Simulation summary

r2SCAN gives Co₆MoSi₆ [P6/mmm, No. 191] (remark: doubtful: it includes the strain energy of another functional's geometry) an E_f of -0.35 eV atom⁻¹.